First-principles data

IrRh2Zn (space group I4/mmm)
functional: DFT-LDA
density of states within about 0.4 eV of the Fermi level: 0.851 states/eV per atom

Hf2Nb2C3 (space group C2/m), (0 0 1) surface plane, t_film = 16.0 Å
functional: HSE
work function: 3.60 eV

FrCrSe2, (11-20) thin film, thickness t ≈ 8 Å (ordered-cell indices), Cs substitution at the outermost Fr sites
functional: HISS
largest spin moment on one atom: 3.287 μB

HfTeH2 (space group R3m), (11-20) surface plane, t_film = 10.6 Å
functional: DFT-LDA
electron affinity: 4.04 eV